First-principles data

| Crystal | System | Method | Remark | Adsorption energy of the intact molecule, negative when bound [eV] |
|---|---|---|---|---|
| clean (100)-oriented TiN surface | (cyclopentadienyl)indium adsorbed on a full inhibitor layer of aniline (bound by aniline → C6H6N* + ½ H2; 4.5 per nm²), in-plane cell area 1.78 nm² | r2SCAN+rVV10 | not checked against measurements; its electronic state is in doubt | -0.29 |
| bare W(110) slab | HfCl4 adsorbed on a full inhibitor layer of aniline (bound by aniline → C6H6N* + ½ H2; 2.7 per nm²), in-plane cell area 1.48 nm² | r2SCAN+rVV10 | not checked against measurements | -0.76 |
| bare Ru(0001) slab | bis(ethylcyclopentadienyl)ruthenium adsorbed on a full inhibitor layer of 1-hexene (bound by BuCHCH2 → C6H11* + ½ H2; 4.4 per nm²), in-plane cell area 1.57 nm² | rev-vdW-DF2//r2SCAN+rVV10 | not checked against measurements | -0.70 |
| amorphous HfO2 with a surface F density of 6.7 nm⁻² | tetrakis(dimethylamido)hafnium adsorbed, in-plane cell area 1.19 nm² | rev-vdW-DF2//r2SCAN+rVV10 | not checked against measurements; one patch of a glass that a learned potential made; the slab has a lower form | -2.30 |
| amorphous SiO2 with 4.1×10¹⁴ OH/cm² | MoO2Cl2 adsorbed on a full inhibitor layer of octylphosphonic acid (bound by OctPO3H2 + OH* → PC8H18O3* + H2O; 4.1 per nm²), less one molecule per cell,, in-plane cell area 1.45 nm² | optB88-vdW//r2SCAN+rVV10 | not checked against measurements; one patch of a glass that a learned potential made; the reference layer relaxed to a lower form; the slab has a lower form | -0.52 |
| bare Cu(111) slab | (benzene)(1,3-cyclohexadiene)ruthenium adsorbed on a full inhibitor layer of aniline (bound by aniline → C6H6N* + ½ H2; 5.4 per nm²), less one molecule per cell,, in-plane cell area 1.48 nm² | r2SCAN+rVV10 | not checked against measurements | -0.69 |